DFT results

formula, symmetry, functional, remark, net magnetization [Bohr magnetons per atom]
CuAlSeS, Pmm2, HSE06, -, 0.0
Th₄(B₁₂O₂₀)(PO₄)₄, P1̄, r2SCAN, -, 0.0
Nb₂In₇C, R3m, r2SCAN, -, 0.0
NiIr₃Be₂, Cmcm, r2SCAN, -, 0.0
BaBiO₂Cl, Cmcm, r2SCAN, -, 0.0
NaTl3Se4, P4/mcc, r²SCAN+rVV10, -, 0.0
RuIrInSn₃, R3m, r2SCAN, -, 0.0
NaSi₂BO₆, P4₃, r2SCAN, -, 0.0
BiAlTe, R-3m, r²SCAN+D4, -, 0.0
mercury(I) oxide, P1̄, rVV10, -, 0.0
Li₇Hg, Pm3̄, PBEsol, -, 0.0
PtAlSi, F4̄3m, PBEsol, -, 0.0
Na₂HgO₂, I4/mmm, HSE06, -, 0.0
HfGeTe₄, Pmn2₁, r2SCAN, -, 0.0
Li₈Pb₅, I4/mmm, PBEsol, -, 0.0
ThVB₄, Pbam, PBEsol, the magnetic order is undecided, 0.0